Q: What does ωB97M-V/C-PCM//B3LYP-D4 give for the aqueous Si-Si cleavage reaction between H3PO4 and the SiH(SiH3)2-SiH3 cluster model of silicon (with 3 extra water molecules treated explicitly, 1 mol L⁻¹ etchant, direct pathway involving no adduct) (remark: this method missed its lab check)?
A: The largest free energy barrier at 25 °C measured from the reactants or any preceding minimum is 151.4 kJ mol⁻¹ and the log10 k (Eyring, per bond, k in s⁻¹, 25 °C, 1 M etchant) is -13.7.